Calculated properties

amorphous SiO2 with 4.1×10¹⁴ OH/cm², Mo(CO)6 adsorbed on a full inhibitor layer of (dimethylamino)trimethylsilane (bound by SiMe3(NMe2) + H* → SiC3H9* + C2H7N; 2.8 per nm²), less one molecule per cell,, 1.45 nm² cell by transition-state theory on ωB97M-V//r²SCAN+rVV10 (remark: not checked against measurements; one patch of a glass that a learned potential made; the slab has a lower form; with estimated vibrations) → Arrhenius Ea for molecular desorption at 250 °C 0.55 eV, 150 °C rate constant for desorption as the intact molecule, as log10(k/s⁻¹) 9.9, 250 °C rate constant for desorption as the intact molecule, as log10(k/s⁻¹) 11.1, 350 °C rate constant for desorption as the intact molecule, as log10(k/s⁻¹) 12.0
glassy In2O3, O atom (neighbours In at 2.05 Å (which has 5 O), In at 2.09 Å (5 O), In at 2.17 Å (5 O); 2.78 Å from the defect) at an O vacancy (charge +2; the missing O was bonded to 4 In; nearest metals In at 2.1 Å, In at 2.2 Å, In at 2.9 Å, In at 3.0 Å and In at 3.9 Å), 1 eV broadening, energy scale calibrated to ZnO's measured peak by r²SCAN with half a core hole (remark: not checked against measurements; a learned potential made the glass) → cross section at the 1st of 2 maxima in the O K-edge NEXAFS spectrum 1.33 Mb, cross section at the 2nd of 2 maxima in the O K-edge NEXAFS 0.90 Mb
monoclinic Hf0.75Zr0.25O2, space group P21/c, doped with scandium (6.25% of cation sites) and containing 1.56% compensating oxygen vacancies, stress-free, one quasi-random Hf23Zr7Sc2O63 cell by HSE06 (remark: not checked against measurements) → computed band gap Eg (counting any defect levels) 5.2 eV
bare (001) surface of C54-TiSi2, C atom (in C2H6N; bonded to 3 H and N; one of 6 alike) of reacted Sn(NMe2)4 (split into C2H6NSn (on Si and Ti), 2 × C2H6N (on Ti) and C2H6N (on Si)), coverage 0.64 per nm² by PBEsol ΔSCF on r²SCAN+rVV10 geometries (remark: its lab check passed, but had no case like this; the thin slab distorts; the surface is metastable, as it has a lower form; other products may be lower) → EB(C 1s) (EF = 0, calibrated to one experimental line) 285.44 eV
gaseous FeCl3, name: iron trichloride by ωB97M-V//ωB97X-D3(BJ) (remark: a ground state's spin is unsure; spin-contaminated) → energy change of the cation on relaxation from the neutral geometry -0.29 eV
HI* + * → H* + I* on Al/Ir-terminated IrAl(110), with * a surface site by optB88-vdW//rev-vdW-DF2 (remark: not checked against measurements) → ΔE of reaction with adsorbates at infinite separation -1.75 eV
tetragonal Re2Al (space group I4/mmm, no. 139), 0.2 at.% excess Al by RPBE + dilute-defect thermodynamics (remark: the same calculation in r2SCAN missed its lab check on diffusion in compounds; the path's top is no true saddle, so the barrier is a little low) → Q_eff (Re vacancy, ∥ c, 300 °C), formation plus migration 5.49 eV
amorphous InGaZnO4 (cooled at 3 K/ps), Zn atom (bonded to 4 O; 3.23 Å from the defect) at an O vacancy holding one H (charge -1; as H on metal; the missing O was bonded to 1 Ga and 3 Zn; nearest metals Zn at 2.0 Å, Ga at 2.0 Å, In at 2.1 Å, Zn at 2.8 Å and Ga at 2.9 Å) by HSE06 on r²SCAN geometries (remark: such values missed their lab check; a learned potential made the glass; metals trap two of the electrons, and in HSE06 such forms are almost never as stable as charge +1) → C_Q(⁶⁷Zn) 15.0 MHz
gaseous RuBr2⁻, quartet, anion of: ruthenium dibromide by ωB97X-D3(BJ) → vibrational wavenumber in the harmonic approximation (mode 1 out of 4, lowest first) 56 cm^-1, vibrational wavenumber in the harmonic approximation (mode 2 out of 4, lowest first) 57 cm^-1, vibrational wavenumber in the harmonic approximation (mode 3 out of 4, lowest first) 182 cm^-1, vibrational wavenumber in the harmonic approximation (mode 4 out of 4, lowest first) 272 cm^-1
bare Ru(0001), H2O adsorbed on a full inhibitor layer of methoxytrimethylsilane (bound by SiMe3(OMe) → SiC4H11O* + ½ H2; 2.5 per nm²), 1.57 nm² cell by r²SCAN+rVV10 (remark: includes a rearrangement of the surface; some of the layer's molecules broke further as it was packed) → Δμ per cell on adsorption (positive for positive end outward) 0.03 e Å, work function change upon adsorption -0.05 eV, zero-point correction to the adsorption energy, ΔE_ZPE 0.14 eV, entropy of adsorption in the harmonic approximation at 250 °C and 1 bar -165 J/(mol K)
amorphous TiO2 with 4.1 OH per nm², reaction [C6H6N]* + MoO2Cl2 → Cl* + [C6H6N]MoO2Cl at a full inhibitor layer of aniline (bound by aniline + OH* → C6H6N* + H2O; 2.7 per nm²), 1.46 nm² cell by HSE06-D3(BJ)//r²SCAN+rVV10 (remark: not checked against measurements; an unconfirmed saddle; one patch of a glass that a learned potential made) → apparent activation energy relative to the separated reactants -0.72 eV, activation barrier from the adsorbed state 0.85 eV
interstitial N at the coincidence interface of tetragonal MoSi2(110) with N-terminated wurtzite AlN(000-1), one solute atom per 0.71 nm², matched at 4:9 surface cells, rotated by 0.1°, AlN strained by -2.8% and -3.1% by RPBE (remark: the same calculation in r2SCAN missed its lab check; an idealized interface, with no sites tried inside the AlN; the conductor would break within itself first; the fracture surfaces are metastable; includes a transfer of charge that parted faces wouldn't have) → change in Griffith work of interfacial separation per solute atom (Rice-Wang, negative if embrittling), solute on the AlN fracture surface -0.45 eV
dissociative electron capture by gaseous MgCl(OH) to form the MgCl⁻ anion and neutral OH by CCSD(T)//ωB97X-D3(BJ) (remark: not checked against measurements) → Eth (thermochemical, 0 K) 3.13 eV
H* on Rh(111) with 7.9 pre-adsorbed NH* per nm², 1.01 nm² cell by optB88-vdW//rev-vdW-DF2 (remark: the same calculation in rev-vdW-DF2 missed its lab check on clean surfaces) → formation energy relative to H2(g) 0.01 eV, adsorption energy difference from the bare surface (positive if weaker) 0.47 eV
polar orthorhombic (Pca21) Hf0.5Zr0.5O2 with C on 12.5% of the cation sites, stress-free, one quasi-random Hf14Zr14C4O64 cell by PBEsol (remark: not checked against measurements) → a-axis lattice constant 5.261 angstrom, b-axis lattice constant 5.030 angstrom, c-axis lattice parameter 5.077 angstrom
diffusion of the Co self-interstitial along the coincidence interface of Si-terminated CoSi2(111) with Ta-terminated WC-type TaN(0001), matched at 7:12 surface cells, rotated by 10.9°, TaN strained by -2.2% and -2.2% by PBEsol (remark: the same calculation in r2SCAN missed its lab check; an idealized interface; may depend on the cell's width) → defect segregation energy, E_seg, from the CoSi2 bulk to the boundary (negative for attraction) -0.04 eV